Simulation summary

[hybrid DFT (HSE06)] CaRuPtSi2 [I-4m2], Ge substituting for Si, 1 in 10 (remark: doubtful: it includes the strain energy of another functional's geometry): substitutional energy = 0.50 eV
[DFT (r2SCAN)] orthorhombic HfZrMoGe2 [Cmmm]: volume per atom = 17.6 Å³ per atom